SrIrPdGaSn in P4/nmm, No. 129 by r2SCAN meta-GGA -> electronic density of states N(E_F) with SO coupling 0.49 per eV per atom
FrKAuSb in P21/m by r2SCAN+rVV10 shifted to the HSE06 gap -> RI (long-wavelength limit) 2.74, electronic part of the relative permittivity (ε_el) 7.50, index of refraction at 589 nm 3.51, double refraction at long wavelengths 0.467, birefringence Δn at 589 nm 1.004, lowest photon energy with direct absorption coefficient α_dir ≥ 1 μm⁻¹ 1.88 eV
Li4AgGaAl2 in P-4m2, No. 115 by r2SCAN meta-GGA -> Drude plasma frequency 5.83 eV, r.m.s. Fermi speed 9.76 ×10⁵ m/s, ρλ 14.6 ×10⁻¹⁶ Ω m², ħω_p,min 5.56 eV, maximum Drude plasma frequency 5.96 eV, ρ_0λ along the best axis 14.0 ×10⁻¹⁶ Ω m²
CaCuAuP in P4/nmm by r2SCAN meta-GGA -> ratio of absorption cross-section to particle volume for a small sphere suspended in water at wavelengths of 400 to 700 nm 24 μm²/μm³, ratio of absorption cross-section to particle volume for a small sphere suspended in water at wavelengths of 700 to 1350 nm 8.0 μm²/μm³
cubic double perovskite NaBa2OsO6 by r2SCAN meta-GGA -> colour parameter L* 56, a* value -1, b* coordinate in CIELAB colour space -8, CIE 1976 a,b chroma 8
Pd9Bi2Sb in P4/mmm by r2SCAN meta-GGA -> Drude plasma frequency 4.01 eV, r.m.s. Fermi speed 3.23 ×10⁵ m/s, ρλ 11.7 ×10⁻¹⁶ Ω m², ħω_p,min 3.75 eV, maximum Drude plasma frequency 4.14 eV, ρ_0λ along the best axis 11.1 ×10⁻¹⁶ Ω m²
ordered LaGa0.5Al0.5 in P4/mmm, No. 123 by r2SCAN meta-GGA -> closest La–Ga contact distance 3.27 angstrom, closest La–Al contact distance 3.30 angstrom
Sc2SbTe in R3m, 121Sb Mössbauer spectrum by r2SCAN+rVV10 -> δ(Sb) relative to InSb 1.40 mm/s, quadrupole coupling eQV_zz at the Sb site -1.00 mm/s, V_zz at the Sb nucleus 2.29 ×10²¹ V/m², (V_xx − V_yy)/V_zz at the Sb site 0.00
FePtCu2 in I4/mmm, No. 139 by r2SCAN meta-GGA -> cell volume per atom 12.8 Å³/atom
LaTiSbO6 in P-31c, No. 163 by r2SCAN meta-GGA -> formation energy -2.84 eV atom⁻¹
ReCl3 in R-3m, No. 166 by r2SCAN+rVV10 -> ⟨V_Bader⟩(Re) 13.3 Å^3, ⟨V_Bader⟩(Cl) 27.5 Å^3
MgZrPd6 in P4/mmm, No. 123 by r2SCAN meta-GGA -> D(E_F) 0.64 per eV per atom
BaLaAgS3 in Pnma, No. 62 by r2SCAN+rVV10 -> V_zz at the Ag nucleus -2.72 ×10²¹ V/m², (V_xx − V_yy)/V_zz at the Ag site 0.82, V_zz at the Ba nucleus -2.14 ×10²¹ V/m², (V_xx − V_yy)/V_zz at the Ba site 0.92, Ba quadrupolar coupling magnitude 12.2 MHz, highest-frequency Ba NQR line 6.91 MHz
Li3Mn2O5 in P-1 by r2SCAN+U -> average Bader charge of Li 0.90 e, average Bader charge of Mn 1.88 e, average Bader charge of O -1.29 e
Sc3Ir2Ga9 in Immm, No. 71 by r2SCAN meta-GGA -> ε_2^inter(0.5 eV) 31, ε_2^inter(0.75 eV) 27, ε_2^inter(1 eV) 28, ε_2^inter(1.25 eV) 30, ε_2^inter(1.5 eV) 33, ε_2^inter(2 eV) 27
KSi2O4(OH) in C2/m, No. 12 by r2SCAN meta-GGA -> electron DOS mass m_de 0.53 m_0, conduction band effective density of states N_c at 300 K 9.8e+18 per cm³, splitting between the lowest and second-lowest conduction bands 2.07 eV, effective mass of a hole (m*_h) 18 m_0, density-of-states mass m_d* for holes 19 m_0, effective density of states in the valence band at 300 K 2.1e+21 per cm³